Computed values

Co3Al2Ge2 (Immm) was studied in PET-OMat-S (machine-learned potential), where its lowest optical phonon at the zone centre (negative if imaginary) equals 108.8 cm⁻¹.

Within TASK, Al₂PAs (R3m) ((0001)-plane biaxial strain: +0.75%) is found to have a calculated band gap of 2.37 eV.

Within HSEsol+SOC, LiCu₃TiTe₄ (P-43m) ((111)-plane biaxial strain: +4.5%) is found to have a volume of 25.5 Å³/atom.

Within EAM (force field), Ni7Au (Fm-3m) is found to have a volume of 11.6 Å³/atom.

Within PBEsol, AuAg5 (P4/mmm) is found to have a resistivity at 300 K of 2.0 μΩ cm.

As measured, SrFeO3 (Pm-3m) has an ordered moment of 2.7 μB (cubic perovskite, for Fe, spiral order, near-stoichiometric oxygen). cubic perovskite strontium ferrate(IV) (Pm-3m) was studied in rVV10+U, where its density of states within about 0.2 eV of the Fermi level equals 0.203 states/eV per atom, its spin polarisation near the Fermi level equals 27.77 % and its largest spin moment on one atom equals 3.568 μB.

Within HSE06, Co₅Al₃ (Im-3m) is found to have a density of states within about 0.2 eV of the Fermi level of 0.443 states/eV per atom, a spin polarisation near the Fermi level of -45.25 %, a shear modulus (Hill average) of 81.72 GPa, a Young's modulus (Hill average) of 180.5 GPa, an elastic constant C11 of 129.1 GPa and an elastic constant C12 of 49.50 GPa.

Within r2SCAN, W2Nb (Cmcm) (-1.2% biaxial strain in the (100) plane) is found to have a lowest optical phonon at the zone centre (negative if imaginary) of 123.3 cm⁻¹.

CuHg₂AlSe₄ (I-4) was studied in r²SCAN+rVV10 (remark: doubtful: it includes the strain energy of another functional's geometry), where its formation energy equals -0.48 eV/atom.

Within vdW-DF2, AgCdIrH₆ (F-43m) (remark: without LO-TO splitting) is found to have a highest zone-center phonon of 2019 cm-1.

Sr2LaTaO6 (C2/m) was studied in HSE06+BSE (remark: doubtful), where its binding energy of the lowest direct exciton equals 0.732 eV, its energy of the lowest bright exciton equals 4.866 eV and its refractive index at 589 nm with excitons equals 2.134.

Within PET-OMat-S (machine-learned potential), Cu₄AgAl₅ (P4/mmm) is found to have a bulk modulus of 106 GPa.